First-principles data

formula & symmetry & case & functional & remark & result \\
\hline
trigonal indium antimony telluride & P$\bar{3}$m1 & - & LDA & - & density of states N(E) averaged over approximately E$_F$ ± 0.2 eV 0.300 states/eV per atom \\
cubic RhZnSn & F$\bar{4}$3m & - & SCAN+rVV10 & - & density of states N(E) averaged over approximately E$_F$ ± 0.2 eV 0.475 states/eV per atom; average Fermi velocity 8.799 10⁵ m/s \\
trigonal In$_2$AlP$_3$ & P$\bar{3}$m1 & (0001)-plane biaxial strain: -1% & HSE06 & - & density of states N(E) averaged over approximately E$_F$ ± 0.2 eV 0.394 states/eV per atom \\
Sr2ZnIn3 & Cm & on the lattice of Sr2MgIn3 & HSE06 & - & density of states N(E) averaged over approximately E$_F$ ± 0.2 eV 0.319 states/eV per atom \\
tetragonal NiPdSn & I4/mmm & - & vdW-DF3-opt1 & - & density of states N(E) averaged over approximately E$_F$ ± 0.2 eV 0.686 states/eV per atom \\
trigonal MgLaAu2Zn2 & No. 164 & - & PBEsol & - & density of states N(E) averaged over approximately E$_F$ ± 0.2 eV 0.592 states/eV per atom; VRH shear modulus G 17.26 GPa; aggregate Young's modulus Y (VRH) 48.54 GPa; C$_{11}$ 151.8 GPa; C$_{12}$ 85.77 GPa; C$_{13}$ 57.02 GPa \\
tetragonal TaIr & P4/mmm & uniaxial [100] strain of +1.5% & PBEsol & - & density of states N(E) averaged over approximately E$_F$ ± 0.2 eV 0.730 states/eV per atom; average Fermi velocity 6.368 10⁵ m/s; E$_{strain}$ 4.016 meV/atom; uniaxial tensile stress (negative in compression) 5.325 GPa \\
trigonal ReWS$_3$Se & P3m1 & - & r²SCAN+rVV10 & - & density of states N(E) averaged over approximately E$_F$ ± 0.2 eV 0.477 states/eV per atom \\
tetragonal cobalt distannide & I4/mcm & uniaxial [110] strain of -1.5% & HSE06 & - & density of states N(E) averaged over approximately E$_F$ ± 0.2 eV 0.317 states/eV per atom; E$_{strain}$ 2.642 meV/atom; uniaxial tensile stress (negative in compression) -3.111 GPa \\
rhombohedral Cu$_2$SnSb & R3m & in the Au$_2$SnSb lattice & LDA & doubtful: a control may not isolate what it is meant to, or may not be quite as described & density of states N(E) averaged over approximately E$_F$ ± 0.2 eV 0.484 states/eV per atom; average Fermi velocity 6.579 10⁵ m/s \\
hexagonal Pt$_2$Si$_3$ & P6$_3$/mmc & - & rev-vdW-DF2 & - & density of states N(E) averaged over approximately E$_F$ ± 0.2 eV 0.312 states/eV per atom \\
tetragonal Ag$_8$In & I4/mmm & - & LDA & - & density of states N(E) averaged over approximately E$_F$ ± 0.2 eV 0.276 states/eV per atom \\
ZrAgZn2 & Fm-3m & - & HSE06 & - & density of states N(E) averaged over approximately E$_F$ ± 0.2 eV 0.362 states/eV per atom; average Fermi velocity 6.570 10⁵ m/s \\
hexagonal ordered Cd$_2$PtIn$_{0.5}$Al$_{0.5}$ & P$\bar{6}$m2 & in the Mg$_4$Pt$_2$InAl lattice & r²SCAN+SOC & - & density of states N(E) averaged over approximately E$_F$ ± 0.2 eV 0.226 states/eV per atom \\
tetragonal YRu$_2$P$_2$ & I4/mmm & - & r2SCAN & - & density of states N(E) averaged over approximately E$_F$ ± 0.2 eV 0.345 states/eV per atom; free-carrier plasma energy averaged over all directions 4.339 eV; intraband plasma frequency ω$_p$ (E ∥ ab) 3.720 eV; intraband plasma energy for polarisation parallel to the c axis 5.367 eV; ρ × λ (directional average) 15.65 10⁻¹⁶ Ω m²; ab-plane ρ × λ 19.53 10⁻¹⁶ Ω m² \\
orthorhombic AgAuIn$_2$Bi$_2$ & F222 & - & MS0 & - & density of states N(E) averaged over approximately E$_F$ ± 0.2 eV 0.356 states/eV per atom \\